[DFT-PBEsol] monoclinic Ta11TiSn2Pb2 [C2]: formation enthalpy = 0.05 eV per atom
[PET-OMAD-S (machine-learned potential)] tetragonal Zr3RuLiZn [I4/mmm]: formation enthalpy = -0.21 eV per atom
[rVV10] BiTeSe4 [P-1]: formation enthalpy = -0.07 eV per atom
[DFT-HSE06] monoclinic Ir2Sn3 [C2/c] (remark: doubtful: it includes the strain energy of another functional's geometry): formation enthalpy = -0.32 eV per atom
[AM05] monoclinic BaAg2VSe2S2 [C2] (remark: doubtful: it includes the strain energy of another functional's geometry): formation enthalpy = -0.81 eV per atom
[DFT-r2SCAN] cubic ScTaRuFe [F-43m]: formation enthalpy = -0.32 eV per atom
[r²SCAN+rVV10] Ca2NiCuSn4 [Amm2]: formation enthalpy = -0.46 eV per atom
[DFT-r2SCAN] beta-zirconium monosilicide [Cmcm]: formation enthalpy = -0.99 eV per atom [experimental value: ZrSi (FeB type, Pnma): formation enthalpy = -37 kcal/mol (298 K)]